{"formula": "GaAs", "case": "manganese interstitial defect (Mn_i), q = +2, 5 unpaired spins", "xc": "DFT-r2SCAN", "Mn–As interatomic distance (4 closest As neighbours) [Å]": 2.52, "longitudinal force constant ΦL(Mn–As) for the 4 As atoms nearest to Mn [eV/Å²]": 4.3, "Mn–Ga interatomic distance (6 closest Ga neighbours) [Å]": 2.94, "longitudinal force constant ΦL(Mn–Ga) for the 6 Ga atoms nearest to Mn [eV/Å²]": 1.4}